r2SCAN+D3(BJ) run on LaYGeMoO8 (space group I-4) (remark: doubtful: the cell and its end members may not have kept one structure) finished: energy of mixing from La2GeMoO8 and Y2GeMoO8 in the I-4 structure = 13.80 meV/atom